First-principles data

| Crystal | Space group | Theory | Result |
|---|---|---|---|
| TbNpPo4 | Imm2 | r2SCAN+rVV10 | mean Bader atomic volume of terbium 19.0 Å3; mean Bader atomic volume of neptunium 23.6 Å3; mean Bader atomic volume of polonium 39.7 Å3 |
| SrMg11Al | C2/m | DFT (r2SCAN) | mean Bader atomic volume of strontium 22.8 Å3; mean Bader atomic volume of magnesium 17.1 Å3; mean Bader atomic volume of aluminum 67.5 Å3 |
| Cu3Au6Zn2 | P-1 | DFT (r2SCAN) | mean Bader atomic volume of copper 11.6 Å3; mean Bader atomic volume of gold 18.4 Å3; mean Bader atomic volume of zinc 11.3 Å3 |
| Al$_{5}$Ag$_{3}$Ba | Cmcm, No. 63 | DFT (r2SCAN) | mean Bader atomic volume of barium 27.9 Å3; mean Bader atomic volume of silver 29.3 Å3; mean Bader atomic volume of aluminum 14.4 Å3 |
| Al$_{2}$Ru$_{3}$Pr$_{5}$ | I2$_{1}$3, No. 199 | DFT (r2SCAN) | mean Bader atomic volume of praseodymium 23.3 Å3; mean Bader atomic volume of ruthenium 32.1 Å3; mean Bader atomic volume of aluminum 15.7 Å3 |
| Ni$_{2}$BaGe | R-3m, No. 166 | DFT (r2SCAN) | mean Bader atomic volume of barium 28.2 Å3; mean Bader atomic volume of nickel 16.3 Å3; mean Bader atomic volume of germanium 21.1 Å3 |
| WNiMg$_{2}$O$_{6}$ | R3, No. 146 | r2SCAN+U | mean Bader atomic volume of magnesium 4.7 Å3; mean Bader atomic volume of nickel 9.0 Å3; mean Bader atomic volume of tungsten 8.5 Å3; mean Bader atomic volume of oxygen 12.9 Å3 |
| Sc$_{2}$NiGeO$_{6}$ | R3, No. 146 | r2SCAN+U | mean Bader atomic volume of nickel 9.0 Å3; mean Bader atomic volume of scandium 8.5 Å3; mean Bader atomic volume of germanium 6.2 Å3; mean Bader atomic volume of oxygen 12.2 Å3 |
| C$_{4}$H$_{16}$Cd$_{2}$O$_{15}$S | C2/c, No. 15 | r2SCAN+rVV10 | mean Bader atomic volume of cadmium 14.3 Å3; mean Bader atomic volume of hydrogen 2.9 Å3; mean Bader atomic volume of carbon 6.2 Å3; mean Bader atomic volume of oxygen 16.5 Å3; mean Bader atomic volume of sulfur 3.5 Å3 |
| V2Fe3Al3 | Immm | DFT (r2SCAN) | mean Bader atomic volume of vanadium 11.8 Å3; mean Bader atomic volume of iron 17.8 Å3; mean Bader atomic volume of aluminum 8.6 Å3 |
| InTl$_{2}$Cl$_{5}$ | C2/c, No. 15 | r2SCAN+rVV10 | mean Bader atomic volume of thallium 31.3 Å3; mean Bader atomic volume of indium 13.7 Å3; mean Bader atomic volume of chlorine 29.6 Å3 |
| IrNaKF$_{6}$ | P312, No. 149 | DFT (r2SCAN) | mean Bader atomic volume of potassium 20.4 Å3; mean Bader atomic volume of sodium 8.3 Å3; mean Bader atomic volume of iridium 12.3 Å3; mean Bader atomic volume of fluorine 17.0 Å3 |
| Ru$_{2}$Y$_{2}$B$_{2}$C | C2/m, No. 12 | DFT (r2SCAN) | mean Bader atomic volume of yttrium 14.8 Å3; mean Bader atomic volume of ruthenium 17.6 Å3; mean Bader atomic volume of boron 13.6 Å3; mean Bader atomic volume of carbon 12.4 Å3 |
| Al$_{2}$BaGeS$_{6}$ | P1, No. 1 | DFT (r2SCAN) | mean Bader atomic volume of barium 28.7 Å3; mean Bader atomic volume of aluminum 5.1 Å3; mean Bader atomic volume of germanium 12.6 Å3; mean Bader atomic volume of sulfur 30.6 Å3 |
| Al8Ta6O27F | P1 | DFT (r2SCAN) | mean Bader atomic volume of aluminum 3.2 Å3; mean Bader atomic volume of tantalum 9.0 Å3; mean Bader atomic volume of oxygen 12.4 Å3; mean Bader atomic volume of fluorine 11.5 Å3 |
| népouite (Ni$_{3}$Si$_{2}$O$_{9}$H$_{4}$) | P31m, No. 157 | r2SCAN+U+rVV10 | mean Bader atomic volume of nickel 8.7 Å3; mean Bader atomic volume of hydrogen 2.7 Å3; mean Bader atomic volume of silicon 2.8 Å3; mean Bader atomic volume of oxygen 14.4 Å3 |
| WNbTa$_{3}$ | C2/m, No. 12 | DFT (r2SCAN) | mean Bader atomic volume of tantalum 17.0 Å3; mean Bader atomic volume of niobium 16.4 Å3; mean Bader atomic volume of tungsten 20.2 Å3 |
| SnO | P2$_{1}$2$_{1}$2$_{1}$, No. 19 | DFT (r2SCAN) | mean Bader atomic volume of tin 23.5 Å3; mean Bader atomic volume of oxygen 15.8 Å3 |
| Sr3Pt3Ga8 | Immm | DFT (r2SCAN) | mean Bader atomic volume of strontium 18.2 Å3; mean Bader atomic volume of platinum 25.0 Å3; mean Bader atomic volume of gallium 19.6 Å3 |
| SnAg$_{5}$Mg$_{3}$ | P6$_{3}$/mcm, No. 193 | DFT (r2SCAN) | mean Bader atomic volume of magnesium 6.3 Å3; mean Bader atomic volume of silver 24.7 Å3; mean Bader atomic volume of tin 25.4 Å3 |
| Ga$_{2}$Ir$_{3}$B | Pmm2, No. 25 | DFT (r2SCAN) | mean Bader atomic volume of iridium 17.2 Å3; mean Bader atomic volume of gallium 10.5 Å3; mean Bader atomic volume of boron 6.4 Å3 |
| BiSn$_{8}$Ba$_{3}$ | P3m1, No. 156 | DFT (r2SCAN) | mean Bader atomic volume of barium 29.6 Å3; mean Bader atomic volume of tin 33.2 Å3; mean Bader atomic volume of bismuth 40.5 Å3 |
| GaSc$_{4}$Te | Pnma, No. 62 | DFT (r2SCAN) | mean Bader atomic volume of scandium 14.9 Å3; mean Bader atomic volume of gallium 35.3 Å3; mean Bader atomic volume of tellurium 38.8 Å3 |
| CoVTa | Amm2, No. 38 | DFT (r2SCAN) | mean Bader atomic volume of tantalum 16.1 Å3; mean Bader atomic volume of vanadium 11.4 Å3; mean Bader atomic volume of cobalt 13.9 Å3 |
| Mn$_{4}$TiZr | C2/m, No. 12 | DFT (r2SCAN) | mean Bader atomic volume of zirconium 15.6 Å3; mean Bader atomic volume of titanium 12.2 Å3; mean Bader atomic volume of manganese 16.2 Å3 |
| LiGe$_{2}$MoO$_{6}$ | C2/c, No. 15 | r2SCAN+U | mean Bader atomic volume of lithium 3.3 Å3; mean Bader atomic volume of germanium 7.8 Å3; mean Bader atomic volume of molybdenum 12.2 Å3; mean Bader atomic volume of oxygen 14.1 Å3 |
| CuAsS$_{2}$ | Pnma, No. 62 | r2SCAN+rVV10 | mean Bader atomic volume of copper 13.0 Å3; mean Bader atomic volume of arsenic 18.8 Å3; mean Bader atomic volume of sulfur 22.0 Å3 |
| Rh$_{3}$Ta | R-3m, No. 166 | DFT (r2SCAN) | mean Bader atomic volume of tantalum 12.2 Å3; mean Bader atomic volume of rhodium 15.2 Å3 |
| Ga$_{21}$Ni$_{10}$Dy$_{4}$ | C2/m, No. 12 | DFT (r2SCAN) | mean Bader atomic volume of dysprosium 15.6 Å3; mean Bader atomic volume of nickel 14.2 Å3; mean Bader atomic volume of gallium 15.3 Å3 |
| PaAg$_{3}$Cl$_{8}$ | C222, No. 21 | r2SCAN+rVV10 | mean Bader atomic volume of silver 19.8 Å3; mean Bader atomic volume of protactinium 17.7 Å3; mean Bader atomic volume of chlorine 30.0 Å3 |
| IrAs3 | Im-3 | DFT (r2SCAN) | mean Bader atomic volume of iridium 19.4 Å3; mean Bader atomic volume of arsenic 19.1 Å3 |
| FeCu$_{3}$S$_{4}$ | P-43m, No. 215 | DFT (r2SCAN) | mean Bader atomic volume of copper 12.9 Å3; mean Bader atomic volume of iron 10.1 Å3; mean Bader atomic volume of sulfur 25.6 Å3 |